formula  symmetry  method  magnetization M [μB/atom]
IrCo5  C2/m  LDA (VWN)  1.3